orthorhombic KGeO(PO4) (potassium germanyl phosphate) in Pna21, V_O defect, on the 4a site, fractional coordinates 0.23, 0.55, 0.69 | r²SCAN with HSE06 band edges | full width at half maximum of the emission band at 300 K for hole capture at charge 0 0.84 eV
Al0.208Ga1.792O3 in C2/m, random solid solution | DFT (r2SCAN) | formation energy from the elements -2.21 eV/atom
Ti6C3N2 in C2/m, (10-1) surface, ending in Ti over Ti4C3N2 | DFT (r2SCAN) | directionally averaged tensile surface stress 3.6 N/m
ZrSi2-type hafnium disilicide, dilute B_Si defect | DFT (r2SCAN) | heat of solution ΔH_sol at the solubility limit 0.80 eV | solute misfit volume -8.2 Å³ per solute atom
AsSe in Pmma | r²SCAN+rVV10 | layer exfoliation energy 11.3 meV/Å^2 | E_exf per atom 53 meV per atom | exfoliation energy from a more stable stacking 19.2 meV/Å^2 | monolayer density of states at the Fermi level 0.09 per eV per atom | monolayer band overlap 0.38 eV
AsS2 in C2 | r²SCAN+rVV10 | layer thickness z_max − z_min from atomic coordinates 2.77 Å | interlayer spacing in the crystal 4.77 Å | closest interlayer contact distance 3.28 Å
rhombohedral K3(CO3)F(10-14) surface in R-3c, top layer K, then O, from the bulk band edges | DFT (r2SCAN) | E_vac − E_VBM 3.47 eV
V2FeGe in Ama2, (100) surface, ending in half a plane of V over VFeGe | DFT (r2SCAN) | specific surface energy 2.20 J/m2